* CsRbIn2Cl6 [F-43m]: r2SCAN electron band mass 0.33 m0
* Pb5Se2Te3 [C2/m], (001) plane strained biaxially by -0.5%: r2SCAN (remark: doubtful) electron band mass 0.16 m0
* SnZr2SiO8 [Cmm2]: PBE electron band mass 1.42 m0
* Ge2SnTiO6 [P4/mmm]: PBEsol electron band mass 0.28 m0
* β-copper aluminum oxide, (010) plane strained biaxially by +3%: PBEsol electron band mass 0.73 m0
* Li2CuW2O8 [P-1]: PBE electron band mass 1.19 m0
* Cs2NaAlCl6 [Fm-3m], (001) plane strained biaxially by -1%: PBEsol electron band mass 0.43 m0
* hafnium silicate [Cmmm]: PBEsol+U electron band mass 0.52 m0
* Ba2CaAs2 [Cmc21], (001) plane strained biaxially by +2.4%: PBE+D3 electron band mass 0.36 m0
* YGaAl2N4 [Pmmm]: PBEsol electron band mass 0.33 m0
* MnZnO3 [R32], +3% biaxial strain in the (0001) plane, other dimensions held: PBEsol (remark: doubtful) electron band mass 3.14 m0
* YBi2O4Cl [P4/mmm]: revTPSS electron band mass 0.25 m0